Relaxed structures from a DFT study of the reaction N-H* + FeCp2 → N-Fe(C5H5)* + CpH (first ligand exchange) on β-Si3N4(0001) with 6.0 NH2 and 6.0 NH per nm²

They can include metastable forms and reference structures, such as a clean host or a free molecule. Learned potentials proposed many of the starting structures, and made any amorphous part.

A slab (C5FeH49N69Si45), relaxed in r2SCAN+rVV10 with the first 60 atoms held:
169
Lattice="13.1581 0 0 -6.5791 11.3953 0 0 0 27.5" pbc="T T F"
H 10.907 0.976 6
H 6.859 1.361 6
H 1.971 1.461 6
H 4.328 4.775 6
H 0.28 5.159 6
H 8.55 5.26 6
H -2.251 8.573 6
H 6.859 8.958 6
H 1.971 9.058 6
H 4.546 1.866 6.36
H -0.657 2.727 6.36
H 9.268 3.005 6.359
H -2.033 5.664 6.36
H 5.922 6.525 6.36
H 2.69 6.803 6.359
H 4.546 9.463 6.36
H -0.657 10.323 6.36
H -3.89 10.602 6.359
N 8.772 0 7.197
Si 10.487 0.212 7.197
Si 7.731 1.378 7.197
Si 1.52 2.207 7.197
N -0.203 2.392 7.197
N 4.609 2.426 7.197
N 8.752 2.779 7.197
N 2.193 3.798 7.197
Si 3.908 4.011 7.197
Si 1.152 5.177 7.197
Si 8.099 6.006 7.197
N -1.97 6.225 7.197
N 6.376 6.19 7.197
N 2.173 6.577 7.197
N -4.386 7.597 7.197
Si -2.672 7.809 7.197
Si 7.731 8.975 7.197
Si 1.52 9.804 7.197
N -0.203 9.989 7.197
N 4.609 10.023 7.197
N -4.406 10.375 7.197
N 4.386 0 8.649
N 10.985 1.02 8.649
N 1.97 1.372 8.649
N 6.782 1.406 8.649
Si 5.059 1.591 8.649
Si -1.152 2.42 8.649
Si 9.251 3.586 8.649
N -2.193 3.798 8.649
N 4.406 4.818 8.649
N 0.203 5.205 8.649
N 8.549 5.171 8.649
Si -1.52 5.39 8.649
Si 5.427 6.218 8.649
Si 2.672 7.384 8.649
N 4.386 7.597 8.649
N -2.173 8.617 8.649
N 1.97 8.969 8.649
N 6.782 9.003 8.649
Si 5.059 9.188 8.649
Si -1.152 10.017 8.649
Si -3.908 11.183 8.649
N 8.765 0.002 10.126
Si 10.487 0.208 10.104
Si 7.735 1.393 10.104
Si 1.506 2.201 10.105
N -0.216 2.395 10.093
N 4.615 2.406 10.1
N 8.752 2.798 10.095
N 2.194 3.793 10.134
Si 3.915 3.996 10.104
Si 1.16 5.183 10.102
Si 8.084 6.007 10.106
N -1.96 6.215 10.094
N 6.352 6.198 10.107
N 2.199 6.582 10.096
N -4.381 7.595 10.128
Si -2.662 7.799 10.104
Si 7.742 8.982 10.084
Si 1.505 9.808 10.087
N -0.221 9.981 10.102
N 4.607 10.014 10.082
N -4.392 10.384 10.096
N 10.96 1.037 11.542
Si -1.17 2.413 11.549
N 1.975 8.967 11.518
N 6.78 8.986 11.507
N 1.957 1.363 11.557
N 6.793 1.41 11.559
Si 5.073 1.572 11.562
Si 9.245 3.601 11.559
N -2.196 3.807 11.649
N 4.401 4.807 11.559
N 0.209 5.218 11.551
N 8.533 5.179 11.559
Si -1.51 5.391 11.558
Si 5.417 6.207 11.577
Si 2.671 7.391 11.56
N -2.171 8.596 11.568
Si 5.066 9.244 11.572
Si -1.141 9.986 11.583
Si -3.915 11.18 11.571
N -2.188 11.372 11.686
N 4.391 7.619 11.772
N -0.158 2.415 12.926
N 4.563 2.446 12.937
N 8.741 2.743 12.947
N -2.027 6.256 12.942
N 2.167 6.498 12.93
N 4.584 10.092 12.929
N -4.456 10.3 12.949
Si 10.513 0.226 13.026
Si 7.726 1.371 13.022
Si 1.532 2.196 13.018
Si 3.891 4.012 13.018
Si 1.13 5.14 13.015
Si 8.118 5.985 13.036
N 6.424 6.172 12.956
Si -2.702 7.823 13.027
Si 7.68 8.924 12.961
Si 1.623 9.83 12.963
N -0.095 9.969 12.962
N 8.789 0.023 13.183
N 2.187 3.786 13.177
N 8.744 7.59 13.191
H 4.151 1.817 13.625
H 9.512 2.667 13.614
H -0.508 3.072 13.622
H -2.43 5.617 13.627
H 2.942 6.424 13.592
H -3.694 10.223 13.625
H -0.416 10.673 13.629
H 5.999 6.703 13.714
H 1.895 7.971 14.321
Fe 4.442 8.688 14.262
N 2.331 8.893 14.293
N 6.513 8.946 14.297
N 10.908 1.18 14.423
N 6.721 1.275 14.426
N 2.099 1.373 14.427
N 4.314 4.896 14.436
N 0.135 5.08 14.423
N 8.688 5.181 14.45
N -2.278 8.742 14.424
H 6.351 9.921 14.54
H 1.806 0.419 14.574
H 11.89 1.362 14.573
H 6.048 2.014 14.571
H 8.406 4.223 14.597
H 5.287 5.054 14.648
H -0.531 5.824 14.569
H -1.304 8.96 14.57
H 6.881 8.515 15.147
H 2.139 9.356 15.177
H 10.492 0.813 15.269
H 7.222 1.064 15.278
H 2.063 1.91 15.282
H 3.795 4.652 15.267
H 0.613 4.834 15.278
H 8.636 5.724 15.3
H -2.734 8.464 15.281
H 3.209 7.438 16.105
C 4.142 7.955 16.287
C 4.329 9.376 16.42
H 3.556 10.133 16.395
H 5.496 6.266 16.765
C 5.311 7.332 16.76
C 5.587 9.57 17.051
C 6.189 8.327 17.246
H 6.016 10.53 17.307
H 7.172 8.157 17.666

A slab (C5FeH49N69Si45, net moment 4 μB), relaxed in r2SCAN+rVV10 with the first 60 atoms held:
169
Lattice="13.1581 0 0 -6.5791 11.3953 0 0 0 27.5" pbc="T T F"
H 10.907 0.976 6
H 6.859 1.361 6
H 1.971 1.461 6
H 4.328 4.775 6
H 0.28 5.159 6
H 8.55 5.26 6
H -2.251 8.573 6
H 6.859 8.958 6
H 1.971 9.058 6
H 4.546 1.866 6.36
H -0.657 2.727 6.36
H 9.268 3.005 6.359
H -2.033 5.664 6.36
H 5.922 6.525 6.36
H 2.69 6.803 6.359
H 4.546 9.463 6.36
H -0.657 10.323 6.36
H -3.89 10.602 6.359
N 8.772 0 7.197
Si 10.487 0.212 7.197
Si 7.731 1.378 7.197
Si 1.52 2.207 7.197
N -0.203 2.392 7.197
N 4.609 2.426 7.197
N 8.752 2.779 7.197
N 2.193 3.798 7.197
Si 3.908 4.011 7.197
Si 1.152 5.177 7.197
Si 8.099 6.006 7.197
N -1.97 6.225 7.197
N 6.376 6.19 7.197
N 2.173 6.577 7.197
N -4.386 7.597 7.197
Si -2.672 7.809 7.197
Si 7.731 8.975 7.197
Si 1.52 9.804 7.197
N -0.203 9.989 7.197
N 4.609 10.023 7.197
N -4.406 10.375 7.197
N 4.386 0 8.649
N 10.985 1.02 8.649
N 1.97 1.372 8.649
N 6.782 1.406 8.649
Si 5.059 1.591 8.649
Si -1.152 2.42 8.649
Si 9.251 3.586 8.649
N -2.193 3.798 8.649
N 4.406 4.818 8.649
N 0.203 5.205 8.649
N 8.549 5.171 8.649
Si -1.52 5.39 8.649
Si 5.427 6.218 8.649
Si 2.672 7.384 8.649
N 4.386 7.597 8.649
N -2.173 8.617 8.649
N 1.97 8.969 8.649
N 6.782 9.003 8.649
Si 5.059 9.188 8.649
Si -1.152 10.017 8.649
Si -3.908 11.183 8.649
N 8.771 0.001 10.128
Si 10.494 0.204 10.104
Si 7.74 1.392 10.102
Si 1.505 2.207 10.102
N -0.218 2.396 10.094
N 4.617 2.409 10.097
N 8.756 2.798 10.097
N 2.192 3.797 10.132
Si 3.913 3.996 10.101
Si 1.157 5.186 10.102
Si 8.088 6.007 10.104
N -1.962 6.215 10.095
N 6.362 6.189 10.096
N 2.18 6.586 10.091
N -4.385 7.599 10.133
Si -2.664 7.8 10.104
Si 7.735 8.986 10.1
Si 1.508 9.807 10.095
N -0.218 9.983 10.098
N 4.613 10.011 10.092
N -4.397 10.388 10.097
N 10.974 1.023 11.549
Si 2.673 7.393 11.546
N 1.964 8.968 11.542
N 6.786 9.008 11.549
N 1.957 1.375 11.556
N 6.799 1.418 11.559
Si 5.081 1.582 11.558
Si -1.169 2.412 11.553
Si 9.246 3.605 11.561
N 4.409 4.799 11.554
N 0.213 5.227 11.557
N 8.529 5.181 11.563
Si -1.507 5.392 11.559
Si 5.413 6.206 11.551
N 4.386 7.593 11.645
N -2.17 8.6 11.564
Si 5.058 9.206 11.575
Si -1.15 9.996 11.569
Si -3.905 11.198 11.556
N -2.193 3.807 11.65
N -2.184 11.387 11.662
N -0.155 2.423 12.931
N 4.567 2.448 12.938
N 8.754 2.737 12.948
N 6.417 6.214 12.938
N -2.027 6.256 12.943
N 2.184 6.52 12.938
N 4.559 10.039 12.946
N -4.41 10.326 12.941
Si 10.51 0.202 13.019
Si 7.734 1.368 13.02
Si 1.538 2.21 13.017
Si 3.897 4.015 13.013
Si 1.142 5.16 13.018
Si 8.11 6.004 13.03
Si -2.693 7.827 13.026
Si 7.72 8.964 12.994
Si 1.58 9.824 12.989
N -0.126 9.997 12.951
N 8.789 0.01 13.176
N 2.192 3.8 13.177
N 8.753 7.601 13.191
H 4.15 1.818 13.622
H 9.523 2.665 13.616
H -0.499 3.092 13.619
H -2.437 5.62 13.627
H 2.967 6.419 13.586
H -3.644 10.254 13.612
H -0.453 10.697 13.62
H 5.987 6.731 13.7
N 10.932 1.133 14.421
N 6.73 1.278 14.426
N 2.11 1.391 14.426
N 4.331 4.913 14.423
N 0.146 5.098 14.425
N 8.663 5.188 14.444
H 1.812 7.99 14.425
N -2.266 8.741 14.427
N 2.168 8.943 14.403
N 6.707 9.08 14.441
H 11.911 1.351 14.543
H 1.856 0.425 14.564
H 6.056 2.018 14.56
H 8.384 4.227 14.574
H 5.311 5.058 14.613
H -0.53 5.835 14.565
Fe 4.499 8.946 14.552
H -1.291 8.96 14.569
H 6.668 10.054 14.732
H 7.066 8.558 15.24
H 10.544 0.758 15.277
H 7.236 1.087 15.281
H 2.061 1.919 15.285
H 3.839 4.646 15.265
H 0.623 4.861 15.284
H 8.595 5.72 15.301
H -2.715 8.45 15.284
H 1.897 9.418 15.26
H 3.339 7.251 16.181
C 4.244 7.788 16.438
H 5.743 6.144 16.57
C 5.487 7.179 16.75
C 4.321 9.156 16.873
H 3.496 9.852 16.954
C 6.309 8.137 17.358
C 5.602 9.351 17.427
H 7.323 7.977 17.703
H 5.973 10.281 17.837

A slab (C5FeH49N69Si45), relaxed in r2SCAN+rVV10 with the first 60 atoms held:
169
Lattice="13.1581 0 0 -6.5791 11.3953 0 0 0 27.5" pbc="T T F"
H 10.907 0.976 6
H 6.859 1.361 6
H 1.971 1.461 6
H 4.328 4.775 6
H 0.28 5.159 6
H 8.55 5.26 6
H -2.251 8.573 6
H 6.859 8.958 6
H 1.971 9.058 6
H 4.546 1.866 6.36
H -0.657 2.727 6.36
H 9.269 3.005 6.359
H -2.033 5.664 6.36
H 5.922 6.525 6.36
H 2.689 6.803 6.359
H 4.546 9.463 6.36
H -0.657 10.323 6.36
H -3.89 10.602 6.359
N 8.772 0 7.197
Si 10.487 0.212 7.197
Si 7.731 1.379 7.197
Si 1.52 2.207 7.197
N -0.203 2.392 7.197
N 4.609 2.426 7.197
N 8.752 2.779 7.197
N 2.193 3.798 7.197
Si 3.908 4.011 7.197
Si 1.152 5.177 7.197
Si 8.099 6.006 7.197
N -1.97 6.225 7.197
N 6.376 6.191 7.197
N 2.173 6.577 7.197
N -4.386 7.597 7.197
Si -2.672 7.809 7.197
Si 7.731 8.975 7.197
Si 1.52 9.804 7.197
N -0.203 9.989 7.197
N 4.609 10.023 7.197
N -4.406 10.375 7.197
N 4.386 0 8.649
N 10.985 1.02 8.649
N 1.97 1.372 8.649
N 6.783 1.406 8.649
Si 5.059 1.591 8.649
Si -1.152 2.42 8.649
Si 9.251 3.586 8.649
N -2.193 3.799 8.649
N 4.406 4.818 8.649
N 0.203 5.205 8.649
N 8.549 5.171 8.649
Si -1.52 5.389 8.649
Si 5.427 6.218 8.649
Si 2.672 7.384 8.649
N 4.386 7.597 8.649
N -2.173 8.617 8.649
N 1.97 8.969 8.649
N 6.782 9.003 8.649
Si 5.059 9.188 8.649
Si -1.152 10.017 8.649
Si -3.908 11.183 8.649
N 8.772 0 10.128
Si 10.493 0.2 10.102
Si 7.739 1.39 10.101
Si 1.506 2.208 10.102
N -0.219 2.392 10.095
N 4.616 2.413 10.094
N 8.761 2.792 10.095
N 2.192 3.798 10.132
Si 3.914 3.998 10.101
Si 1.159 5.189 10.102
Si 8.087 6.006 10.102
N -1.962 6.212 10.095
N 6.361 6.189 10.094
N 2.182 6.589 10.093
N -4.386 7.597 10.132
Si -2.665 7.798 10.103
Si 7.738 8.988 10.103
Si 1.506 9.805 10.101
N -0.219 9.989 10.094
N 4.617 10.009 10.096
N -4.4 10.39 10.095
N 4.385 0 11.646
N 10.993 0.999 11.559
N 1.95 1.376 11.557
N 6.795 1.423 11.553
Si 5.076 1.586 11.555
Si -1.164 2.407 11.557
Si 9.246 3.601 11.558
N -2.193 3.798 11.649
N 4.412 4.799 11.556
N 0.217 5.224 11.558
N 8.533 5.176 11.557
Si -1.504 5.386 11.557
Si 5.419 6.204 11.555
Si 2.67 7.402 11.551
N 4.388 7.593 11.647
N -2.169 8.6 11.557
N 1.95 8.971 11.554
N 6.795 9.018 11.559
Si 5.074 9.181 11.557
Si -1.164 10.006 11.555
Si -3.912 11.199 11.556
N -0.157 2.426 12.938
N 4.563 2.45 12.937
N 8.751 2.725 12.939
N 6.425 6.22 12.937
N -2.016 6.252 12.938
N 2.196 6.515 12.941
N -0.16 10.02 12.934
N 4.549 10.042 12.938
N -4.403 10.323 12.939
Si 10.471 0.224 13.021
Si 7.72 1.363 13.019
Si 1.537 2.209 13.02
Si 3.9 4.02 13.016
Si 1.146 5.16 13.019
Si 8.12 6.009 13.021
Si -2.677 7.826 13.023
Si 7.725 8.961 13.021
Si 1.532 9.813 13.019
N 8.769 0.003 13.168
N 2.194 3.798 13.184
N -4.383 7.599 13.187
H 4.158 1.816 13.624
H 9.5 2.684 13.629
H -0.496 3.106 13.618
H -2.427 5.619 13.624
H 2.987 6.405 13.579
H 6.084 6.897 13.618
H -3.647 10.281 13.621
H -0.508 10.678 13.631
H 4.192 9.415 13.656
H 1.887 7.929 14.307
N 10.93 1.112 14.431
N 6.715 1.29 14.421
N 2.096 1.378 14.429
N 4.337 4.931 14.421
N 0.147 5.1 14.427
N 8.679 5.177 14.429
N -2.228 8.721 14.434
N 6.723 8.894 14.43
H 11.913 1.332 14.521
N 1.976 8.953 14.451
H 1.784 0.426 14.561
H 6.068 2.045 14.587
H 8.367 4.227 14.567
H 5.317 5.139 14.552
H -0.512 5.852 14.566
H -1.244 8.897 14.582
H 6.074 9.652 14.58
H 10.57 0.71 15.286
H 7.182 0.996 15.266
H 2.028 1.912 15.284
H 3.908 4.61 15.278
H 0.639 4.876 15.281
H 8.627 5.713 15.283
H -2.672 8.398 15.283
H 7.217 8.66 15.28
Fe 2.014 9.14 16.2
H 8.848 0.448 16.462
H -0.127 10.669 16.942
C 2.106 10.928 17.012
C 0.837 10.313 17.275
H 4.191 10.251 17.51
C 3.125 10.091 17.576
C 1.081 9.111 18.004
C 2.486 8.979 18.191
H 0.335 8.39 18.303
H 2.986 8.138 18.646

A slab (C5FeH49N69Si45), relaxed in r2SCAN+rVV10 with the first 60 atoms held:
169
Lattice="13.1581 0 0 -6.5791 11.3953 0 0 0 27.5" pbc="T T F"
H 10.907 0.976 6
H 6.859 1.361 6
H 1.971 1.461 6
H 4.328 4.775 6
H 0.28 5.159 6
H 8.55 5.26 6
H -2.251 8.573 6
H 6.859 8.958 6
H 1.971 9.058 6
H 4.546 1.866 6.36
H -0.657 2.727 6.36
H 9.269 3.005 6.359
H -2.033 5.664 6.36
H 5.922 6.525 6.36
H 2.689 6.803 6.359
H 4.546 9.463 6.36
H -0.657 10.323 6.36
H -3.89 10.602 6.359
N 8.772 0 7.197
Si 10.487 0.212 7.197
Si 7.731 1.379 7.197
Si 1.52 2.207 7.197
N -0.203 2.392 7.197
N 4.609 2.426 7.197
N 8.752 2.779 7.197
N 2.193 3.798 7.197
Si 3.908 4.011 7.197
Si 1.152 5.177 7.197
Si 8.099 6.006 7.197
N -1.97 6.225 7.197
N 6.376 6.191 7.197
N 2.173 6.577 7.197
N -4.386 7.597 7.197
Si -2.672 7.809 7.197
Si 7.731 8.975 7.197
Si 1.52 9.804 7.197
N -0.203 9.989 7.197
N 4.609 10.023 7.197
N -4.406 10.375 7.197
N 4.386 0 8.649
N 10.985 1.02 8.649
N 1.97 1.372 8.649
N 6.783 1.406 8.649
Si 5.059 1.591 8.649
Si -1.152 2.42 8.649
Si 9.251 3.586 8.649
N -2.193 3.799 8.649
N 4.406 4.818 8.649
N 0.203 5.205 8.649
N 8.549 5.171 8.649
Si -1.52 5.389 8.649
Si 5.427 6.218 8.649
Si 2.672 7.384 8.649
N 4.386 7.597 8.649
N -2.173 8.617 8.649
N 1.97 8.969 8.649
N 6.782 9.003 8.649
Si 5.059 9.188 8.649
Si -1.152 10.017 8.649
Si -3.908 11.183 8.649
N 8.773 0 10.128
Si 10.493 0.2 10.101
Si 7.739 1.39 10.101
Si 1.506 2.208 10.102
N -0.219 2.393 10.095
N 4.616 2.413 10.094
N 8.761 2.792 10.095
N 2.193 3.799 10.131
Si 3.914 3.998 10.101
Si 1.159 5.189 10.102
Si 8.086 6.006 10.102
N -1.962 6.211 10.095
N 6.361 6.189 10.094
N 2.182 6.59 10.094
N -4.387 7.597 10.132
Si -2.665 7.797 10.102
Si 7.738 8.988 10.102
Si 1.506 9.804 10.102
N -0.219 9.988 10.094
N 4.618 10.009 10.096
N -4.399 10.39 10.095
N 4.385 0.001 11.647
N 10.992 1.001 11.556
N 1.951 1.376 11.557
N 6.795 1.421 11.552
Si 5.077 1.586 11.555
Si -1.163 2.408 11.557
Si 9.245 3.601 11.558
N 4.412 4.799 11.556
N 0.217 5.221 11.558
N 8.533 5.176 11.557
Si -1.505 5.385 11.557
Si 5.418 6.204 11.555
Si 2.668 7.402 11.553
N 4.387 7.594 11.648
N -2.17 8.6 11.556
N 1.95 8.972 11.556
N 6.795 9.017 11.558
Si 5.074 9.181 11.556
Si -1.164 10.006 11.555
Si -3.912 11.199 11.556
N -2.193 3.798 11.651
N -0.157 2.424 12.939
N 4.568 2.452 12.939
N 8.746 2.727 12.94
N 6.424 6.219 12.938
N -2.017 6.251 12.938
N 2.192 6.515 12.94
N -0.161 10.018 12.934
N 4.553 10.044 12.938
N -4.404 10.323 12.939
Si 10.471 0.225 13.016
Si 7.72 1.361 13.018
Si 1.537 2.209 13.02
Si 3.9 4.02 13.018
Si 1.146 5.159 13.019
Si 8.119 6.009 13.02
Si -2.678 7.825 13.021
Si 7.725 8.961 13.02
Si 1.533 9.809 13.026
N 8.77 0.002 13.163
N 2.195 3.797 13.184
N -4.384 7.599 13.187
H 4.165 1.818 13.628
H 9.496 2.685 13.629
H -0.497 3.1 13.622
H -2.428 5.619 13.624
H 2.975 6.421 13.589
H 6.082 6.896 13.619
H 4.178 9.416 13.646
H -3.646 10.278 13.62
H -0.51 10.678 13.628
H 1.84 7.949 14.32
N 10.922 1.115 14.43
N 6.725 1.276 14.425
N 2.096 1.377 14.43
N 4.337 4.93 14.423
N 0.147 5.1 14.428
N 8.677 5.177 14.429
N -2.233 8.722 14.432
N 6.723 8.894 14.43
H 11.905 1.323 14.536
N 1.981 8.959 14.455
H 1.784 0.425 14.559
H 6.081 2.026 14.624
H 8.363 4.227 14.566
H 5.317 5.135 14.558
H -0.512 5.855 14.556
H -1.249 8.904 14.578
H 6.067 9.649 14.571
H 10.54 0.711 15.275
H 7.18 0.922 15.253
H 2.02 1.911 15.284
H 3.902 4.614 15.278
H 0.651 4.905 15.282
H 8.621 5.714 15.283
H -2.674 8.395 15.281
H 7.221 8.674 15.281
Fe 2.165 9.369 16.195
H 8.881 0.786 16.669
C 2.272 11.228 17.177
H 4.432 10.676 17.353
H 0.079 10.85 17.42
C 3.396 10.439 17.546
C 1.098 10.532 17.583
C 1.504 9.329 18.223
C 2.919 9.273 18.2
H 3.527 8.46 18.566
H 0.846 8.567 18.613

A slab (C5FeH49N69Si45, net moment 4 μB), relaxed in r2SCAN+rVV10 with the first 60 atoms held:
169
Lattice="13.1581 0 0 -6.5791 11.3953 0 0 0 27.5" pbc="T T F"
H 10.907 0.976 6
H 6.859 1.361 6
H 1.971 1.461 6
H 4.328 4.775 6
H 0.28 5.159 6
H 8.55 5.26 6
H -2.251 8.573 6
H 6.859 8.958 6
H 1.971 9.058 6
H 4.546 1.866 6.36
H -0.657 2.727 6.36
H 9.269 3.005 6.359
H -2.033 5.664 6.36
H 5.922 6.525 6.36
H 2.689 6.803 6.359
H 4.546 9.463 6.36
H -0.657 10.323 6.36
H -3.89 10.602 6.359
N 8.772 0 7.197
Si 10.487 0.212 7.197
Si 7.731 1.379 7.197
Si 1.52 2.207 7.197
N -0.203 2.392 7.197
N 4.609 2.426 7.197
N 8.752 2.779 7.197
N 2.193 3.798 7.197
Si 3.908 4.011 7.197
Si 1.152 5.177 7.197
Si 8.099 6.006 7.197
N -1.97 6.225 7.197
N 6.376 6.191 7.197
N 2.173 6.577 7.197
N -4.386 7.597 7.197
Si -2.672 7.809 7.197
Si 7.731 8.975 7.197
Si 1.52 9.804 7.197
N -0.203 9.989 7.197
N 4.609 10.023 7.197
N -4.406 10.375 7.197
N 4.386 0 8.649
N 10.985 1.02 8.649
N 1.97 1.372 8.649
N 6.783 1.406 8.649
Si 5.059 1.591 8.649
Si -1.152 2.42 8.649
Si 9.251 3.586 8.649
N -2.193 3.799 8.649
N 4.406 4.818 8.649
N 0.203 5.205 8.649
N 8.549 5.171 8.649
Si -1.52 5.389 8.649
Si 5.427 6.218 8.649
Si 2.672 7.384 8.649
N 4.386 7.597 8.649
N -2.173 8.617 8.649
N 1.97 8.969 8.649
N 6.782 9.003 8.649
Si 5.059 9.188 8.649
Si -1.152 10.017 8.649
Si -3.908 11.183 8.649
N 8.772 0 10.136
Si 10.493 0.2 10.102
Si 7.738 1.39 10.103
Si 1.506 2.208 10.102
N -0.219 2.391 10.094
N 4.619 2.413 10.095
N 8.76 2.792 10.095
N 2.193 3.798 10.132
Si 3.915 3.999 10.102
Si 1.16 5.189 10.102
Si 8.085 6.006 10.102
N -1.962 6.211 10.095
N 6.36 6.19 10.095
N 2.182 6.591 10.095
N -4.387 7.597 10.132
Si -2.665 7.797 10.102
Si 7.738 8.987 10.102
Si 1.506 9.804 10.104
N -0.219 9.989 10.093
N 4.618 10.01 10.095
N -4.399 10.389 10.094
N 4.385 0 11.646
N 10.99 1.001 11.556
N 1.952 1.376 11.556
N 6.797 1.418 11.557
Si 5.076 1.586 11.556
Si -1.163 2.409 11.555
Si 9.245 3.601 11.557
N -2.194 3.798 11.649
N 4.413 4.801 11.556
N 0.216 5.219 11.556
N 8.531 5.174 11.557
Si -1.504 5.385 11.556
Si 5.416 6.207 11.556
Si 2.666 7.403 11.556
N 4.387 7.597 11.649
N -2.169 8.6 11.555
N 1.951 8.974 11.556
N 6.795 9.018 11.557
Si 5.075 9.183 11.555
Si -1.163 10.006 11.553
Si -3.911 11.199 11.555
N -0.154 2.426 12.934
N 4.561 2.452 12.936
N 8.754 2.721 12.938
N 6.423 6.221 12.938
N -2.018 6.251 12.937
N 2.183 6.517 12.936
N -0.158 10.021 12.93
N 4.558 10.047 12.937
N -4.403 10.322 12.939
Si 10.478 0.228 13.02
Si 7.72 1.361 13.025
Si 1.539 2.21 13.018
Si 3.898 4.025 13.018
Si 1.146 5.161 13.019
Si 8.118 6.009 13.02
Si -2.679 7.825 13.02
Si 7.725 8.96 13.02
Si 1.533 9.79 13.037
N 2.194 3.798 13.185
N -4.385 7.598 13.187
N 2.194 11.392 13.21
H 4.149 1.819 13.62
H 9.511 2.677 13.619
H -0.494 3.105 13.615
H -2.43 5.618 13.622
H 2.947 6.459 13.61
H 6.082 6.897 13.62
H 4.145 9.411 13.618
H -3.645 10.277 13.619
H -0.506 10.68 13.624
N 10.937 1.139 14.414
N 6.713 1.299 14.425
N 2.095 1.376 14.427
N 4.341 4.927 14.426
N 0.144 5.094 14.427
N 8.675 5.173 14.427
N -2.232 8.723 14.429
N 6.721 8.895 14.428
H 11.92 1.346 14.525
H 1.819 7.993 14.487
N 2.023 8.987 14.465
H 1.785 0.424 14.557
H 6.049 2.045 14.567
H 8.36 4.222 14.556
H 5.321 5.13 14.558
H -0.516 5.848 14.558
H -1.248 8.912 14.564
H 6.06 9.648 14.558
H 10.525 0.809 15.276
H 7.189 1.04 15.278
H 2.025 1.91 15.282
H 3.911 4.602 15.281
H 0.646 4.893 15.281
H 8.609 5.705 15.283
H -2.664 8.395 15.281
H 7.221 8.69 15.283
Fe 2.224 9.95 16.029
H 8.902 1.504 16.879
C 8.862 0.504 17.289
H 4.443 11.334 17.419
H 6.676 0.153 17.543
C 3.405 11.067 17.553
C 1.111 11.192 17.648
C 2.92 9.833 18.079
C 1.495 9.915 18.13
H 3.523 9.004 18.416
H 0.829 9.144 18.486
